Simulation summary

B3LYP-D4/C-PCM with no outer waters predicts that the [Cd(C2H7NO)(H2O)4]²⁺ complex in water (octahedral, singlet, ligand bound by 1 alcohol OH and 1 amine N, protonated at coordinated alcohol O; ligand, in any protonation state: ethanolamine) has a bond distance between the cadmium centre and the ligand's amine N atom of 2.284 Å, a bond length from Cd to the ligand's alcohol OH of 2.423 Å, a r_min(Cd–O_water) of 2.334 Å and a length of the longest cadmium–water bond of 2.374 Å.